{"formula": "Al3As2Sb", "sg": "#21", "xc": "PBEsol", "electron band mass [m_0]": 0.15}